DFT results

formula; symmetry; case; functional; result
La2BaO4; Cmcm; -; DFT-r2SCAN; static dielectric constant 27.8
DyLiGe; P-62m; free carriers (electrons); DFT-HSE06; "maximum PF/τ at room temperature 3.4 ×10¹⁰ W/(m K² s); maximum PF/τ at 600 K 9.7 ×10¹⁰ W/(m K² s); maximum PF/τ at 900 K 14 ×10¹⁰ W/(m K² s)"
D88 pentavanadium trisilicide; -; Si 2p XPS peak, reference: silicon, in space group 227; DFT-r2SCAN; "binding energy relative to the Fermi level 98.40 eV; BE shift -0.39 eV; initial-state shift -0.22 eV; final-state contribution to the core-level shift -0.17 eV"
ordered Cd0.5Zn0.5Se0.5S0.5; P3m1; -; DFT-r2SCAN; "Zn–S nearest-neighbor distance 2.33 angstrom; Zn–Se nearest-neighbor distance 2.48 angstrom; Cd–S nearest-neighbor distance 2.53 angstrom"